molybdenum dichloride dioxide (Cc, no. 9) | r²SCAN+D4 | minimum optical vibrational frequency: 55 1/cm | top of the phonon spectrum at Γ with the LO–TO correction applied: 978 1/cm | total width of the hyperbolic bands: 260 1/cm
Ga8Rh3Yb3 (Immm, no. 71) | PBEsol, at 300 K with vibrations | vibrationally corrected PBEsol equilibrium volume at 300 K: 17.67 Å³/atom
Rh2HfAl (Fm-3m) | r²SCAN (remark: the magnetic order is undecided) | largest atom-resolved magnetic moment: 0.14 μ_B | magnetic polarization J: 0.05 T | Fermi-level spin polarization magnitude: 12 % | energy by which FM order is favored over the best competing order: 1 meV per magnetic atom
Ba2CdTe (Fm-3m) | r²SCAN+rVV10 | plasma energy (minimum over polarisation directions): 3.68 eV | fraction of incident solar radiation absorbed by a flat surface: 51 % | plasmonic FOM (−Re ε/Im ε) at 800 nm: 0.76